[DFT (r2SCAN)] low-density amorphous InGaZnO4 (4.75 g/cm³), In atom (bonded to 5 O; 3.95 Å from the defect) at interstitial H (charge -1; as H on metal; nearest metals Ga at 1.6 Å, In at 2.2 Å, Zn at 3.5 Å, Zn at 3.8 Å and In at 4.0 Å) (remark: not checked against measurements; a learned potential made the glass; usually not the lowest form at this charge; without the cell's charged background, about 0.2 eV higher per unit of positive charge; with the core hole its sign may differ): In 1s BE shift (initial state only) vs. mean In BE of the defect-free film = -0.01 eV, initial-state In 1s core-level binding energy shift relative to the same atom in the defect-free structure = -0.03 eV